Simulation summary

compound & symmetry & system & theory & remark & surface energy γ [J/m2] \\
\hline
NbLi$_{2}$O$_{3}$ & C2/m & (010)-oriented surface, 4.4 Å film & DFT-PBEsol & - & 1.84 \\
CoZr$_{4}$ & Ibam & (010)-oriented surface, 12.6 Å film & GAM & doubtful: it includes the strain energy of another functional's geometry & 2.05 \\
iridium tetrafluoride & Fdd2 & (100)-oriented surface, 7.0 Å film & HISS & doubtful: it includes the strain energy of another functional's geometry & 0.89 \\
La$_{3}$GeS$_{2}$ & P$\bar{3}$m1 & (11$\bar{2}$0)-oriented surface, 8.5 Å film & DFT (LDA) & doubtful: it includes the strain energy of another functional's geometry & 1.19 \\
CsCl-type ZnRh & - & (110)-oriented surface, 10.5 Å film & BLYP & doubtful: it includes the strain energy of another functional's geometry & 1.29 \\
ZnHgBeTe$_{3}$ & Imm2 & (010)-oriented surface, 8.5 Å film & DFT-PBEsol & - & 0.30 \\
SrAgCu & I-4m2 & (100) surface, 6.4 Å film & DFT-PBEsol & - & 0.85 \\
In$_{6}$CuSb$_{2}$ & P$\bar{6}$2m & (10$\bar{1}$0)-oriented surface, 6.8 Å film & BEEF-vdW & doubtful: it includes the strain energy of another functional's geometry & 0.29 \\
CuSr$_{2}$ & I4/mcm & (101)-oriented surface, 5.1 Å film & r²SCAN+SOC & doubtful: it includes the strain energy of another functional's geometry & 0.40 \\
Rb4Hg2O & C2/m & (110) surface, 12.3 Å film & DFT-HSE06 & doubtful: it includes the strain energy of another functional's geometry & 0.11 \\
TaCo2B4 & Immm & (010) surface, 7.8 Å film & PET-OMat-S (machine-learned potential) & - & 3.09 \\
Y3Ni2CuAl3 & P-62m & (10-10) surface, 18.1 Å film & DFT-HSE06 & doubtful: it includes the strain energy of another functional's geometry & 1.59 \\